DFT results

(Be, Ti)-codoped w-GaN with Be on 8.33% and Ti on 8.33% of cation sites, stress-free, one quasi-random Ga40Be4Ti4N48 cell by HSE06 (remark: not checked against measurements) -> electromechanical coupling kt² 1.4 %
wurtzite AlN with 4.17% Y on the cation sublattice, stress-free, one quasi-random Al46Y2N48 cell by r²SCAN+rVV10 (remark: this method missed its lab check) -> electromechanical coupling kt² 7.7 %